Computed values

We ran r²SCAN on an O atom (bonded to 2 In and 2 Zn; 3.23 Å from the defect) at an O vacancy (charge 0; the missing O was bonded to 1 In, 2 Ga and 1 Zn; nearest metals Ga at 1.5 Å, Zn at 1.7 Å, Ga at 2.4 Å, In at 2.5 Å and In at 3.5 Å) in InGaZnO4 quenched into the amorphous state at 270 K ps⁻¹ (remark: not checked against measurements; a learned potential made the glass; with the core hole its sign may differ) and found that its initial-state ΔBE(O 1s) vs. the O mean in the defect-free film is -0.05 eV and its initial-state oxygen 1s core-electron binding energy minus that of the same atom without the defect is -0.09 eV.